First-principles data

The (130) surface of Ca3As4 (space group Fdd2) (ending in Ca (out of 3 Ca) over half a plane of As and 2 As) was studied in r2SCAN+rVV10, where its vacuum work function equals 3.46 eV.
The (100) surface plane of Bi2 La1 Li1 (space group #129) (top layer Bi2 La1 Li1, then Bi2 La1 Li1) was studied in r2SCAN+rVV10, where its surface energy σ equals 1.06 J m-2.